Simulation summary

[HISS] CrRu2Zn (P4/mmm), (110)-oriented surface, 8.1 Å film (remark: doubtful: it includes the strain energy of another functional's geometry): surface energy per unit area = 3.19 J m-2
[HSE06 hybrid DFT] Ba4RhO (P2/m), neutral Rh vacancy, 24-atom cell: density of states within about 0.4 eV of the Fermi energy = 0.609 states/eV per atom
[SevenNet-l3i5 (machine-learned potential)] Sr4PbS5 (I4/mmm), O substituting for S (next to 6 Sr), 1 in 25: substitution energy = -0.28 eV
[HSE06 hybrid DFT] HfCuAl2 (P4/mmm), Ti substituting for Hf, 1 in 8: substitution energy = 0.06 eV
[HSE06+D3] Sb2AsS2 (C2/m), atomically thin sheet, 3 layers: cleavage energy = 0.44 J m-2
[HSE06 hybrid DFT] AgGe2As3 (Cc), (010) surface, 6.1 Å film: E_vac − E_F = 5.03 eV
[MACE-MPA-0 (machine-learned potential)] Ru2Co (P-3m1), (0001)-oriented surface, 12.6 Å film: surface energy per unit area = 2.49 J m-2
[HSEsol] KNa2YBrCl5 (P1): computed band gap E_g = 6.24 eV
[r2SCAN meta-GGA] AuCuIn4 (P4/mmm): density of states within about 0.2 eV of the Fermi energy = 0.326 states/eV per atom
[DFT-LDA] Zr2TiIr2RhIn3 (Amm2) (remark: doubtful: the average over energy may be far from the value at the Fermi level itself, and can even change the other way): density of states within about 0.4 eV of the Fermi energy = 0.580 states/eV per atom
[MACE-MPA-0 (machine-learned potential)] Sr2Ag3Zn4Sn (C222), Cd substituting for Zn (site 1 of 3), 1 in 12: substitution energy = -0.04 eV
[r2SCAN meta-GGA] RbMgMnCl6 (C2), (100) surface, 6.5 Å film: surface energy per unit area = 0.15 J m-2
[AM05] famatinite Cu3SbS4 (I-42m), Nb substituting for Sb, 1 in 4 (remark: doubtful: the average over energy may be far from the value at the Fermi level itself, and can even change the other way): density of states within about 0.4 eV of the Fermi energy = 0.294 states/eV per atom
[HSE06 hybrid DFT] YScAu2Ge2 (P3m1), Ag substituting for Au (7-fold site), 1 in 8 (remark: doubtful: it includes the strain energy of another functional's geometry): substitution energy = 0.78 eV
[PBEsol+SOC] GdDyV2O8 (I-4m2) (remark: doubtful): computed band gap E_g = 0.00 eV
[HSE06+D3(BJ)] TaMoSSe3 (P3m1), neutral vacancy on the Ta sublattice (next to 3 S and 3 Se), 48-atom cell: density of states within about 0.4 eV of the Fermi energy = 0.219 states/eV per atom
[r2SCAN meta-GGA] LuScC3N6 (R3): heat of formation = -0.90 eV atom⁻¹
[MEAM (force field)] Pt7Cu5 (C2/m) (remark: without LO-TO splitting): top zone-centre optical mode = 201 cm-1
[DFT (PBEsol)] NiAlS2 (I-42d): density of states within about 0.4 eV of the Fermi energy = 0.600 states/eV per atom, spin polarization near E_F = -49.42 %, largest local spin magnetic moment μ_spin = 0.756 μ_B
[r2SCAN meta-GGA] monoclinic digallium trisulfide, Te substituting for Ga (site 1 of 2), 1 in 24: substitution energy = 3.71 eV
[rev-vdW-DF2] Cu4Ni (I4/m) (remark: doubtful: it includes the strain energy of another functional's geometry): heat of formation = 0.01 eV atom⁻¹
[rev-vdW-DF2] GaAlSe3 (C2/m), atomically thin sheet, 1 layer: E_vac − E_CBM = 4.57 eV
[r2SCAN meta-GGA] TaPd5Al4 (P4/mmm), (101)-oriented surface, 11.6 Å film: mean nearest-neighbor separation = 2.584 Å, film thickness measured between the outermost atomic centers = 11.30 Å, minimum interatomic distance = 2.518 Å
[r²SCAN+D3(BJ)] hexagonal GaTe (P63/mmc), Mn substituting for Te, 1 in 16: total magnetization of the cell = 3.049 μ_B, largest local spin magnetic moment μ_spin = 4.012 μ_B
[HSE06+D3(BJ)] ZrS2Br2 (P-1): computed smallest valence-to-conduction band gap at the same k-point = 2.333 eV, hole effective mass m_h* harmonically averaged over directions = 1.574 mₑ
[DFT (PBEsol)] CuPN2 (I-42d), Ni substituting for P, 1 in 8 (remark: doubtful: the moment doesn't fit the electron count, so bands are partly filled on this k-mesh): total magnetization of the cell = 2.786 μ_B, largest local spin magnetic moment μ_spin = 1.198 μ_B
[DFT (PBEsol)] Sc2LiAl2 (P4/mbm): elastic tensor component C33 = 103.8 GPa, elastic tensor component C44 = 65.01 GPa, highest phonon frequency at q = 0 for the cell used in the calculation = 438.8 cm-1, Poisson's ratio ν_H in the Hill approximation = 0.267, longitudinal sound velocity v_l (polycrystalline) = 6.446 km s⁻¹, polycrystalline transverse sound velocity = 3.636 km s⁻¹
[r2SCAN meta-GGA] Al2GeSe (I-42d), (110)-oriented surface, 10.1 Å film: mean nearest-neighbor separation = 2.444 Å, film thickness measured between the outermost atomic centers = 8.947 Å, minimum interatomic distance = 2.412 Å
[r2SCAN meta-GGA] Sc3Cu2Zn3 (P-62m), Hg substituting for Zn, 1 in 9: density of states within about 0.4 eV of the Fermi energy = 0.734 states/eV per atom
[DFT (PBEsol)] Zr3Pt3ZnAl2, slab cut parallel to the (010) plane, about 12 Å thick ({10-10} on the underlying hexagonal axes), with Pd for the outermost Pt: computed band gap E_g = 0.00 eV
[HSE06 hybrid DFT] BaO3 (Aea2): heat of formation = -1.35 eV atom⁻¹
[DFT-LDA] ScRuIn (P-62m), (10-10) surface, 4.4 Å film: density of states within about 0.2 eV of the Fermi energy = 0.639 states/eV per atom